First-principles data

The reaction Sn* + 4 F* + CH4(g) → Sn vacancy + SnF3(CH3)(g) + HF(g) at a top Sn atom (originally bonded to 5 O and 1 F) on rutile-structured SnO2(110) after surface fluorination to 9.3 F/nm² (surface area of 1.29 nm² per cell) was studied in ωB97M-V//r2SCAN+rVV10 (remark: r2SCAN+rVV10 missed its lab check on which materials etch; sensitive to the slab's thickness), where its overall reaction energy per atom removed equals 6.19 eV.